DFT results

atomic F adsorbed on Si/Ti-terminated Ti5Si3(0001) / rev-vdW-DF2 (remark: the program warned about an electronic state) / shortest adsorbate-to-substrate F–Ti bond distance 2.11 Å
SiFI on the Si/Ti-terminated C54 TiSi2(131) surface (a < b < c setting) / rev-vdW-DF2 (remark: some starts fell apart, so it may be short-lived) / shortest adsorbate-to-substrate F–Ti bond distance 2.17 Å / d_min(Si_ads-Si_surf) 2.33 Å / shortest adsorbate-to-substrate Si–Ti bond distance 2.75 Å / shortest adsorbate-to-substrate I–Ti bond distance 2.90 Å / adsorbate F–Si bond length 1.78 Å / adsorbate Si–I bond length 2.66 Å